With MACE-MPA-0 (machine-learned potential), we obtain for TiCoCu2 in P4/mmm (remark: doubtful: the cell and its end members may not have kept one structure) an energy of mixing from TiCu3 and TiCo3 in the Pm-3m structure of -88.36 meV/atom.